Task: estimate the DFT-PBEsol result for tetragonal NaZn2Ga2(100) [I4/mmm] (4.0 Å film).
Answer: work function 3.50 eV

Task: estimate the revPBE result for a thin film exposing the (10-11) face of zirconium (about 10 Å thick, with Hf for the outermost Zr).
Answer: calculated band gap 0.00 eV

Q: What does DFT-HSE06 give for trigonal ordered Ga0.5Al0.5As(11-20) [P3m1] (10.0 Å film)?
A: The electron affinity is 3.76 eV.

Q: What does LAK give for a two-dimensional (2D) nanosheet of In5GaTe5Se (remark: doubtful: it includes the strain energy of another functional's geometry)?
A: The energy of formation is -0.47 eV/atom.

Q: What does MACE-MPA-0+D3(BJ) (machine-learned potential) give for magnesium at the silver position (Mg_Ag) in cubic CsKAgScCl6 [F-43m] (1 in 4)?
A: The substitution energy is -2.66 eV.

Task: estimate the DFT-PBEsol result for a neutral vacancy on the indium sublattice (V_In) in orthorhombic RuIn2 [Fddd] (24-atom cell).
Answer: density of states within about 0.4 eV of the Fermi level 0.757 states/eV per atom

Task: estimate the r²SCAN+rVV10 result for Be3ZnSTe2Se [Cm].
Answer: bulk modulus 69 GPa

Task: estimate the DFT-PBEsol result for a thin film exposing the (111) face of Cu3Ni (about 8 Å thick, with Pt for the outermost Cu).
Answer: spin polarisation near the Fermi level -23.40 % and largest spin moment on one atom 0.243 μB

Q: What does MACE-MPA-0+D3(BJ) (machine-learned potential) give for trigonal AlB5N6 [P31m]?
A: The energy of mixing from AlN and BN in the P63mc structure is 161.6 meV/atom.

Task: estimate the DFT-PBEsol result for BaTe2S [P-421m].
Answer: elastic constant C44 20.39 GPa, highest zone-centre vibration of the computed cell 290.2 cm⁻¹ and Poisson's ratio (Hill average) 0.295

Q: What does DFT-PBEsol give for rhombohedral Nb2WMo2(0001) [R-3m] (4.6 Å film)?
A: The work function is 3.67 eV.

Task: estimate the PET-OMAD-S (machine-learned potential) result for neutral aluminum on the silver site (Al_Ag) (site 3 of 4) in monoclinic AgAl [Pm] (32-atom cell, Ag-rich).
Answer: defect formation energy 0.30 eV

Q: What does DFT-PBEsol give for a two-dimensional (2D) nanosheet of tungsten(IV) selenide?
A: The calculated widest gap near the Fermi level is 1.681 eV and the calculated gap between filled and empty levels is 1.681 eV.

Q: What does PET-MAD-S 1.6 (machine-learned potential) give for the (001) surface of eta-AuSn4 [Ccce] (6.6 Å film)?
A: The surface energy is 0.41 J/m2.

Task: estimate the DFT-PBEsol result for monoclinic ordered TiGe0.5Si1.5 [C2].
Answer: lattice constant a 4.815 Å, lattice constant b 8.270 Å and lattice constant c 4.911 Å

Q: What does PBE+D3(BJ) give for a sheet of BiSb3Se4Te2 [Pm] (1 layer)?
A: The cleavage energy is 0.41 J/m2.